Simulation summary

Ag1 Br6 Na2 Tl1 (R3, #146); GGA-PBEsol; elastic stiffness constant C44: 7.34 GPa; maximum phonon frequency at Γ (simulation cell): 153.5 cm⁻¹; Hill-averaged Poisson ratio: 0.381; speed of sound (longitudinal, polycrystalline): 2.698 km s⁻¹; polycrystalline transverse sound velocity: 1.185 km s⁻¹; elastic Debye temperature θ_D: 129.7 K
chalcopyrite magnesium silicon arsenide; GGA-PBEsol; elastic stiffness constant C44: 40.96 GPa; Hill-averaged Poisson ratio: 0.311; speed of sound (longitudinal, polycrystalline): 5.239 km s⁻¹; polycrystalline transverse sound velocity: 2.742 km s⁻¹; elastic Debye temperature θ_D: 319.4 K
Al5 N2 P3 (R3m, #160); GGA-PBEsol; elastic stiffness constant C44: 41.89 GPa; Hill-averaged Poisson ratio: 0.300; empirically predicted hardness H_V: 7.438 GPa; speed of sound (longitudinal, polycrystalline): 8.080 km s⁻¹; polycrystalline transverse sound velocity: 4.321 km s⁻¹; elastic Debye temperature θ_D: 569.0 K
Br6 Ge1 Li2 Sn1 (R3, #146); r²SCAN; elastic stiffness constant C44: 4.65 GPa; Hill-averaged Poisson ratio: 0.286; speed of sound (longitudinal, polycrystalline): 2.168 km s⁻¹; polycrystalline transverse sound velocity: 1.187 km s⁻¹; elastic Debye temperature θ_D: 126.8 K
K1 N2 Ta1 (I-42d, #122); PET-MAD-S 1.6 (machine-learned potential); elastic stiffness constant C44: 17.57 GPa; Hill-averaged Poisson ratio: 0.320; speed of sound (longitudinal, polycrystalline): 3.841 km s⁻¹; polycrystalline transverse sound velocity: 1.975 km s⁻¹; elastic Debye temperature θ_D: 249.1 K
F1 La1 Pb1 S2 (P4/nmm, #129); PET-MAD-S 1.6 (machine-learned potential) (remark: doubtful: the cell is unstable against strain in DFT); elastic stiffness constant C44: 0.81 GPa; Hill-averaged Poisson ratio: 0.410
Ga3 In1 Sb5 Tl1 (R3m, #160); PET-OMat-S (machine-learned potential); elastic stiffness constant C44: 18.32 GPa; Hill-averaged Poisson ratio: 0.277; speed of sound (longitudinal, polycrystalline): 3.393 km s⁻¹; polycrystalline transverse sound velocity: 1.885 km s⁻¹; elastic Debye temperature θ_D: 194.7 K
Cd4 S2 Se1 Te1 (P3m1, #156); PET-OMat-S+D3(BJ) (machine-learned potential); elastic stiffness constant C44: 5.08 GPa; Hill-averaged Poisson ratio: 0.410; speed of sound (longitudinal, polycrystalline): 3.431 km s⁻¹; polycrystalline transverse sound velocity: 1.338 km s⁻¹; elastic Debye temperature θ_D: 148.3 K
Al1 Mo1 Pt6 (P4/mmm, #123); EAM (force field); elastic stiffness constant C44: 72.22 GPa; Hill-averaged Poisson ratio: 0.394; speed of sound (longitudinal, polycrystalline): 4.169 km s⁻¹; polycrystalline transverse sound velocity: 1.745 km s⁻¹; elastic Debye temperature θ_D: 237.4 K
TiTaAlN (P-6m2); PET-MAD-S 1.6 (machine-learned potential); elastic stiffness constant C44: 131.1 GPa; Hill-averaged Poisson ratio: 0.206; speed of sound (longitudinal, polycrystalline): 6.102 km s⁻¹; polycrystalline transverse sound velocity: 3.712 km s⁻¹; elastic Debye temperature θ_D: 513.4 K
Ta2GaC (R3m); PET-OMAD-S (machine-learned potential); elastic stiffness constant C44: 126.9 GPa; Hill-averaged Poisson ratio: 0.268; speed of sound (longitudinal, polycrystalline): 5.038 km s⁻¹; polycrystalline transverse sound velocity: 2.835 km s⁻¹; elastic Debye temperature θ_D: 389.9 K
NiAgGaAl (F-43m); GAM; elastic stiffness constant C44: 83.89 GPa; orientationally averaged unscreened plasma frequency: 6.968 eV; product of resistivity and electron mean free path, averaged over directions: 10.51 10⁻¹⁶ Ω m²; Hill-averaged Poisson ratio: 0.335